Simulation summary

Q: What does PBEsol give for In2Ba3O4S2 in I4/mmm, No. 139?
A: The calculated E_gap is 0.30 eV.

Task: estimate the AM05 result for a manganese substitutional on nickel (Mn_Ni) in Ni2PdS4 in I41/amd, No. 141 (sublattice concentration 1/8).
Answer: density of states N(E) averaged over approximately EF ± 0.4 eV 0.541 states/eV per atom, spin polarization near the Fermi level -8.03 %, M_tot per cell 1.827 Bohr magnetons and highest spin moment of any atom 1.988 Bohr magnetons

Task: estimate the HSE06 result for a neutral Bi vacancy in MgMnBi2S4Cl2 in C2/m (30-atom cell) (remark: not the ground state).
Answer: calculated largest gap near EF 0.957 eV, calculated HOMO-LUMO energy gap ΔEHL 0.000 eV, M_tot per cell 12 Bohr magnetons and highest spin moment of any atom 4.269 Bohr magnetons

Q: What does HSE06 give for a (110)-oriented Rh3MnZr4 surface in P4/mmm, No. 123 (slab thickness = 4.6 Å)?
A: The calculated E_gap is 0.00 eV.

Task: estimate the r2SCAN result for a cobalt substitutional on iron (Co_Fe) (next to 4 Al, 6 Fe and 4 Si) in AlFe3Si2 in P4/mmm, No. 123 (sublattice concentration 1/12).
Answer: density of states N(E) averaged over approximately EF ± 0.4 eV 0.425 states/eV per atom

Task: estimate the HSE06 result for a (100)-oriented arsenopyrite-type FeAsTe surface (slab thickness = 11.2 Å).
Answer: IP 5.68 eV

Task: estimate the HSE06 result for Pt3PdSi8 in C2/m, No. 12.
Answer: volume per atom 15.7 A^3/atom

Task: estimate the PBEsol result for Al2AgTe4 in P-42m, No. 111.
Answer: density of states N(E) averaged over approximately EF ± 0.4 eV 0.396 states/eV per atom

Q: What does HSE06 give for KVH2Cl2 in P4/mmm?
A: The highest spin moment of any atom is 1.888 Bohr magnetons.

Q: What does r2SCAN give for NbTaGa2O8 in P2, No. 3?
A: The volume per atom is 10.7 A^3/atom.

Q: What does HSE06 give for the (101) surface of Fe4Rh5Cu in P4/mmm (8.8 Å film) (remark: doubtful: it includes the strain energy of another functional's geometry)?
A: The γ_surf is 2.39 J/m2.

Task: estimate the SOGGA result for VTiAs in P4/nmm, No. 129 (remark: doubtful: it includes the strain energy of another functional's geometry).
Answer: enthalpy of formation -0.84 eV/atom